DFT results

Calculations on zirconium mononitride (#194) with r²SCAN yield a lattice constant a of 3.187 Å, a lattice constant c of 5.488 Å, a density of 7.240 g/cm³, a mean distance to the nearest neighbour of 2.295 Å, a shortest distance from N to its first shell of neighbours of 2.295 Å and a longest distance from N to its first shell of neighbours of 2.295 Å. Experimentally, ZrN (fcc, Fm-3m) has a density of 7.35 g/cm³.
With LDA, we obtain for Al1 In1 P1 Sb1 (#6) a lattice constant a of 7.305 Å, a lattice constant b of 4.213 Å, a lattice constant c of 7.306 Å, a density of 4.618 g/cm³, a mean distance to the nearest neighbour of 2.502 Å and a β of the conventional cell of 109.6 °.
Calculations on Sc2AlN3 (C2/m) (-1.5% uniaxial strain along [100]) with GGA-PBEsol yield a lattice constant a of 15.71 Å, a lattice constant b of 3.079 Å, a lattice constant c of 5.367 Å, a density of 4.294 g/cm³, a mean distance to the nearest neighbour of 2.123 Å and a shortest distance from N to its first shell of neighbours of 2.076 Å.
Calculations on MgHgI4 (P-4m2) (+1.5% biaxial strain in the (001) plane) with PBE+D3(BJ) yield a lattice constant a of 4.420 Å, a lattice constant c of 12.35 Å, a density of 5.040 g/cm³, a mean distance to the nearest neighbour of 2.795 Å, a shortest distance from I to its first shell of neighbours of 2.752 Å and a longest distance from I to its first shell of neighbours of 2.838 Å.
With GGA-PBE, we obtain for Sn2GeSiO8 (C2/m) a lattice constant a of 9.169 Å, a lattice constant b of 6.068 Å, a lattice constant c of 4.605 Å, a density of 6.043 g/cm³, a mean distance to the nearest neighbour of 1.879 Å and a β of the conventional cell of 91.19 °.
With GGA-PBE, we obtain for Al1 Co1 Er1 (#38) a lattice constant a of 8.384 Å, a lattice constant b of 5.355 Å and a lattice constant c of 9.156 Å.
With GGA-PBEsol, we obtain for Hf1 O8 Ti2 Zr1 (#25) (under 7.5 GPa pressure) a lattice constant a of 3.429 Å, a lattice constant b of 3.458 Å, a lattice constant c of 10.06 Å, a density of 6.869 g/cm³ and a mean distance to the nearest neighbour of 1.975 Å.
Calculations on C2 Ta1 V1 (#123) with GGA-PBEsol yield a lattice constant a of 3.051 Å, a lattice constant c of 4.297 Å, a density of 10.62 g/cm³ and a mean distance to the nearest neighbour of 2.149 Å.
With LDA, we obtain for MoIr (P-6m2) a lattice constant a of 2.744 Å, a lattice constant c of 4.419 Å, a density of 16.60 g/cm³ and a mean distance to the nearest neighbour of 2.719 Å.
With PBE+D3(BJ), we obtain for AlB3N4 (Pmm2) (at 2 GPa) a lattice constant a of 2.631 Å, a lattice constant b of 6.321 Å, a lattice constant c of 4.697 Å, a density of 2.454 g/cm³, a mean distance to the nearest neighbour of 1.496 Å and a shortest distance from B to its first shell of neighbours of 1.363 Å.
Calculations on Pb3HfNb2O9 (Cmmm) with LDA yield a lattice constant a of 5.725 Å, a lattice constant b of 17.05 Å, a lattice constant c of 4.032 Å, a density of 9.534 g/cm³, a mean distance to the nearest neighbour of 2.167 Å and a shortest distance from O to its first shell of neighbours of 1.984 Å.
Calculations on Br3 Cl3 Cs2 Pb2 (#115) with GGA-PBE yield a lattice constant a of 5.871 Å, a lattice constant c of 11.76 Å, a density of 4.206 g/cm³ and a mean distance to the nearest neighbour of 3.153 Å.